Q: What does r2SCAN meta-GGA give for a freestanding (100) thin film (t = 3.13 nm) of cubic RhAl in Pm-3m (21 atomic layers, both faces Al-terminated) (remark: magnetic here, unlike the bulk, perhaps spuriously)?
A: The density of states at the Fermi level is 0.281 states/(eV atom).

Q: What does rev-vdW-DF2 give for SiHCl3 adsorbed on Si-terminated MnP-type RhSi(011) (axes b < a < c) (remark: this method missed its lab check)?
A: The adsorption energy (negative values indicate binding) is -0.49 eV and the formation energy relative to HCl(g), SiH4(g) and H2(g) is -2.91 eV.

Task: estimate the LAK on r2SCAN geometries result for an O atom (bonded to 1 In, 1 Ga and 1 Zn; 3.61 Å from the defect) at interstitial H (charge +1; as a hydroxyl; nearest metals Zn at 2.4 Å, Ga at 2.5 Å, In at 2.6 Å, In at 2.9 Å and Ga at 3.0 Å) in amorphous In-Ga-Zn oxide (In:Ga:Zn = 3:2:1) (remark: such values missed their lab check; a learned potential made the glass).
Answer: ¹⁷O QCC (C_Q) 4.09 MHz

Q: What does r2SCAN+rVV10 give for a shorted capacitor of polar (Pca21) ZrO2 (001) between Pt(111) electrodes (8 cation planes thick, fcc Pt strained to fit the film, abrupt single-domain model, polarization counted from cubic fluorite, planes counted from the interface that the polarization points away from) (remark: not checked against measurements; the electrode is strained by up to 5.3%; an electrode reconstructed)?
A: The layer-averaged cation Bader charge (cation layer 1) is 2.63 e, the layer-averaged cation Bader charge (cation layer 2) is 2.68 e, the layer-averaged cation Bader charge (cation layer 3) is 2.68 e, the layer-averaged cation Bader charge (cation layer 4) is 2.68 e, the layer-averaged cation Bader charge (cation layer 5) is 2.68 e and the layer-averaged cation Bader charge (cation layer 6) is 2.68 e.

Q: What does DD-PBE0 on r2SCAN geometries give for an Ru atom inserted into amorphous ZrO2 (charge +2, Fermi level at mid-gap, mean over cells' lowest sites) (remark: not checked against measurements; a learned potential made the glass)?
A: The formation energy with μ_Ru set to the energy of an isolated Ru atom is -4.55 eV.

Q: What does LAK on r2SCAN geometries give for an O atom (bonded to 2 In and 1 Ga; 3.32 Å from the defect) at an O vacancy (charge 0; the missing O was bonded to 1 In, 2 Ga and 1 Zn; nearest metals Ga at 1.5 Å, Ga at 1.7 Å, Zn at 2.2 Å, In at 2.4 Å and Ga at 3.5 Å) in InGaZnO4 in the amorphous phase (remark: such values missed their lab check; a learned potential made the glass; the sign means little, as η is near 1)?
A: The ¹⁷O QCC (C_Q) is 3.86 MHz.

Q: What does r2SCAN+rVV10 give for the reaction Hf* + 4 F* + CH3OH(g) → Hf vacancy + HfF3(OCH3)(g) + HF(g) at a top Hf atom (originally bonded to 5 F and 1 O) on non-crystalline HfO2 with 6.7 F atoms per square nanometre (1.19 nm² cell) (remark: this method missed its lab check on which materials etch; one patch of a glass that a learned potential made; the surface is metastable, as it has a lower form)?
A: The net reaction energy per atom removed is 4.68 eV.

Q: What does r2SCAN meta-GGA give for an O vacancy (charge +1; the missing O was bonded to 2 In and 1 Ga; nearest metals Ga at 1.7 Å, In at 1.9 Å, In at 2.7 Å, Ga at 3.1 Å and Ga at 3.3 Å) in amorphous In-Ga oxide (In:Ga = 1:1) (remark: not checked against measurements; a learned potential made the glass; this form is never the stable one in HSE06)?
A: The rms width of the whole ESR spectrum from In, Ga and H hyperfine coupling is 168.9 mT, the RMS field spread σ_B of the whole In, Ga and H EPR hyperfine pattern about its center of gravity (largest single-nucleus contribution excluded) is 48.0 mT and the spin participation number divided by the number of atoms in the cell (N ≈ 180) is 0.043.

Task: estimate the r2SCAN on HSE06 geometries result for arsenic-site nitrogen next to a gallium vacancy defect in cubic GaAs (charge -2, spin 1/2, about C1 symmetry, nucleus: As with 3 Ga at 2.44 to 2.47 Å, with the most spin).
Answer: arsenic-75 quadrupolar coupling constant C_Q 46.0 MHz and spin-up minus spin-down electron count in the atom's Voronoi cell 0.282 electrons

Task: estimate the r2SCAN+rVV10 result for the etch step (*O)(*Si)(*SiH)SiF + HF(g) → (*Si)(*SiH)SiF2···*OH (HF adding across the Si-O back bond; O inserted in one of its back bonds) on H-terminated Si(100)-(2×1) (one H per dimer atom) (1.18 nm² cell).
Answer: length of the newly formed Si–F bond in the product 1.67 Å and length of the newly formed O–H bond in the product 0.98 Å

Task: estimate the RPBE//r2SCAN+rVV10 result for the reaction O-H* + SiMe2(NMe2)2 → O-SiMe2(NMe2)* + HNMe2 (first ligand exchange) on hydroxylated (0001) surface of α-Al2O3 with a bridging OH density of 15.3 nm⁻² (1.37 nm² cell) (remark: r2SCAN+rVV10 missed its lab check on barriers).
Answer: activation energy from the adsorbed state 2.56 eV, apparent activation energy (TS relative to the separated reactants) 3.15 eV, E_b,rev referenced to the adsorbed products 2.84 eV and overall reaction barrier, maximum energy rise from any state to a subsequent state, including product desorption 3.15 eV

Q: What does ωB97M-V/SMD//B3LYP-D4 give for the aqueous cleavage of the Si-P bond of SiH2(OH)-PH2 (a cluster model of phosphorus-doped silicon) by OH⁻ (3 further explicit waters, etchant at 1 mol/L, associative path) (remark: this method missed its lab check)?
A: The Gibbs energy of activation at 25 °C taken as the largest increase from the reactants or any preceding minimum is 56.6 kJ/mol, the log10 of the pseudo-first-order Eyring rate constant per bond in s⁻¹ at 25 °C and 1 mol/L etchant is 2.9 and the dilute-limit log k at 25 °C (k = second-order Eyring rate constant per bond in M⁻¹ s⁻¹) is 5.1.

Q: What does ωB97M-V//ωB97X-D3(BJ) give for the gas-phase dissociation MoOClI⁻ → MoClI + O⁻ (remark: not checked against measurements; unsure, as CCSD(T) disagrees)?
A: The ΔE_diss(0 K) is 7.36 eV.

Task: estimate the HSE06 on r2SCAN+rVV10 geometries result for P42/nmc tetragonal Hf0.5Zr0.5O2 containing 6.25% lanthanum and 6.25% tantalum on the metal sites (stress-free, one quasi-random Hf14Zr14La2Ta2O64 cell) (remark: not checked against measurements).
Answer: calculated energy gap (counting any defect levels) 5.5 eV

Q: What does ωB97M-V//ωB97X-D3(BJ) give for gaseous Hf(NH2)2 (name: diamidohafnium) (remark: the spin-orbit correction may lower a closed shell slightly too much)?
A: The multiplicity of the electronic ground state is 1.

Task: estimate the harmonic transition-state theory on r2SCAN+rVV10//rev-vdW-DF2 result for Si2H6* → 2 SiH3* on Cl-precovered Mo(110) (8.9 Cl/nm²) (1.12 nm² cell) (remark: the same calculation in rev-vdW-DF2 missed its lab check on clean surfaces' barriers; the layer rearranges into a higher form than its reference, and a lower one may exist; only an estimate, as no saddle converged).
Answer: log10 of the reverse rate coefficient in s⁻¹ per surface site at 300 °C, for unit coverages of the reacting species 4.6 and log10 of the reactive sticking coefficient at 300 °C, neglecting site blocking by the layer -12.5

Q: What does HSE06-D3(BJ)//r2SCAN+rVV10 give for the reaction Ru(PhEt)(Et-chd·H)* + H2 → Ru(Et-chd·H)(H2)* + PhEt (with further changes of bonds) on methylated amorphous SiO2 (a model of SiOCH), with 2.8 Si-CH3 and 1.4 OH per nm², carrying the product of O-H* + Ru(PhEt)(Et-chd) → O-Ru(PhEt)(Et-chd·H)* (1.45 nm² cell) (remark: not checked against measurements; a structure isn't fully relaxed; one patch of a glass that a learned potential made; other bonds change too; the slab may have a lower form)?
A: The reaction energy with the products still adsorbed, referenced to the separated reactants is -0.28 eV, the reaction energy between isolated reactants and isolated products is 0.33 eV and the energy of desorption of the volatile product is 0.61 eV.

Q: What does rev-vdW-DF2 give for CH2C(CH2)NH/θ-CuAl2(001) (Al-terminated) (remark: this method missed its lab check; the surface itself rearranges)?
A: The formation energy relative to CH4(g), NH3(g) and H2(g) is 1.65 eV.

Task: estimate the r2SCAN+rVV10 result for the removal of one surface atom as Cu(g) on clean Cu(110) surface after uptake of 11.2 O atoms/nm² (0.72 nm² cell) (remark: not checked against measurements; a rebuilt layer, which a real surface needn't reach; an upper bound; r2SCAN+rVV10's magnetism here may be an artefact).
Answer: energy cost of removal at the easiest site found, with any ligands abstracted from the surface 4.87 eV

Q: What does r2SCAN + Boltzmann transport with a constant mean free path give for CaRh3B2 in P6/mmm (r2SCAN structure) (remark: not checked against measurements)?
A: The three-axis average of the transverse orbital MR at a field-mean free path product of 100 T nm is 1.7 %, the three-axis average of the transverse orbital MR at a field-mean free path product of 1000 T nm is 48 %, the longitudinal orbital MR (three-axis average, field × mean free path = 100 T nm) is 0.34 % and the longitudinal orbital MR (three-axis average, field × mean free path = 1000 T nm) is 9.1 %.

Q: What does HISS give for hydrogen interstitial near the interface between monoclinic ZrO2(001) and amorphous SiO2 (0.9 Å into the amorphous SiO2 from interface 1, bonded to 1 O at charge +1, bonded to 1 Si at charge -1, Fermi level at the VBM of monoclinic ZrO2, against H2 molecules) (remark: one site in one model; the H stays a proton, with its electrons on the stack's own atoms; not checked against measurements)?
A: The formation energy of the defect with charge q = 0 is 1.52 eV.

Q: What does r2SCAN+rVV10 give for hexafluoroacetylacetone (enol) adsorbed on hydroxylated wurtzite ZnO(10-10), with 3.0 terminal OH, 3.0 bridging OH and 3.0 H2O per nm² (coverage 0.75 per nm², intact) (remark: at best metastable, as a reacted form is lower in r2SCAN+rVV10)?
A: The total Bader charge summed over the adsorbate atoms, net of nuclear charge is -0.04 e and the vacuum level shift ΔE_vac due to adsorption is -0.11 eV.

Task: estimate the harmonic transition-state theory on r2SCAN+rVV10//rev-vdW-DF2 result for the elementary step Al(CH3)Cl* → AlCl* + CH3* on IrAl(110) with mixed Al/Ir termination (remark: the same calculation in rev-vdW-DF2 missed its lab check on barriers; no saddle was found on the path).
Answer: log10 of the rate constant of the forward reaction in s⁻¹ at 200 °C 10.4, log10 of the rate constant of the forward reaction in s⁻¹ at 300 °C 10.8, log10 of the rate constant of the forward reaction in s⁻¹ at 400 °C 11.1 and log10 of the reverse rate coefficient in s⁻¹ per surface site at 300 °C, for unit coverages of the reacting species 9.0

Task: estimate the HISS result for Sn substituting for Ga, with F added, near the a-Al2O3/a-InGaZnO4 interface (2.5 Å into the amorphous InGaZnO4 from interface 1) (remark: one site in one model; includes a wider rearrangement of the stack; not checked against measurements).
Answer: passivation reaction energy at the midgap Fermi level of amorphous InGaZnO4, chemical potential set by F2 molecules (negative if exothermic) -2.29 eV and E_reaction (passivation by HF, −1/2 H2) at E_F = E_midgap of a-InGaZnO4, negative for exothermic 0.75 eV

Q: What does DFT-LDA give for Ca-doped polar orthorhombic ZrO2 (Pca2₁) with Ca on 3.12% of cation sites and charge-compensating vacancies on 1.56% of O sites ((111) film at +2% biaxial strain, one quasi-random Zr31CaO63 cell, lowest unconstrained path found for polarization reversal in 32 formula units) (remark: not checked against measurements)?
A: The polarization switching barrier is 9.2 meV per formula unit.

Q: What does r2SCAN-D4//ωB97X-D3(BJ) give for the gas-phase reaction e + SiCl2(C2H4) → SiCl(C2H4)⁺ + Cl + 2e with rearrangement of the fragment ion (remark: not checked against measurements)?
A: The thermochemical threshold at 0 K is 12.00 eV.

Q: What does r2SCAN-D4//ωB97X-D3(BJ) give for the gas-phase dissociation GaH2(NMe2) → GaH2 + NMe2 (remark: not checked against measurements)?
A: The bond dissociation energy D_0 is 3.22 eV.

Q: What does rev-vdW-DF2 give for SiH3SiH2 on the Si/Ti-terminated C54 TiSi2(131) surface (a < b < c setting) (remark: this method missed its lab check; an adsorbate has partly split)?
A: The formation energy w.r.t. SiH4(g) + H2(g) is -2.00 eV.

Q: What does r2SCAN+rVV10 give for tetragonal (P42/nmc) Hf0.5Zr0.5O2 with N on 6.25% of the anion sites and compensating vacancies on 3.12% of the O sites (stress-free, one quasi-random Hf16Zr16O58N4 cell)?
A: The ECN of Hf is 6.6, the average bond distance of Hf to its bonded neighbors is 2.137 Å, the ECN of Zr is 6.8, the average bond distance of Zr to its bonded neighbors is 2.166 Å, the ECN of O is 3.4 and the average bond distance of O to its bonded neighbors is 2.150 Å.

Q: What does CCSD(T)//PBE0-D3(BJ) give for the gas-phase reaction Ti(NMe2)3(OMe) → TiH(NMe2)3 + HCHO (remark: not checked against measurements)?
A: The enthalpy change of the reaction at 298 K is 243.9 kJ/mol.

Q: What does r2SCAN+rVV10 give for HfCl4 adsorbed on a full inhibitor layer of hexafluoroacetylacetone (enol) (bound by Hhfac → C5HO2F6* + ½ H2; 2.5 per nm²), less one molecule per cell, on bare ruthenium(0001) (1.57 nm² cell)?
A: The closest Cl···Ru contact, Cl of the molecule to Ru of the surface is 2.40 Å, the closest Hf···Ru contact, Hf of the molecule to Ru of the surface is 2.78 Å, the shortest distance from the molecule's Hf to an inhibitor's O is 2.09 Å, the Hf height of the precursor above the pristine layer's top heavy atom is -1.7 Å and the net Bader charge of the adsorbed molecule is 0.20 e.

Task: estimate the r2SCAN meta-GGA result for amorphous In-Ga-Sn-Zn oxide (In:Ga:Sn:Zn = 2:1:1:2) (remark: a learned potential made the glass; not checked against measurements).
Answer: share of linked metal-oxygen polyhedra that share a corner 75 %, share of linked metal-oxygen polyhedra that share an edge 24 % and share of linked metal-oxygen polyhedra that share a face 1 %